At the r2SCAN meta-GGA level, MnPt7Ge2 (I4/mmm) shows a max. atomic moment of 4.17 Bohr magnetons, a μ_0M_s of 0.00 T, an absolute value of the spin polarization at EF of 0.00 % and a magnetic energy difference ΔE = E_other − EFM (lowest-energy other order) of -9 meV per magnetic atom.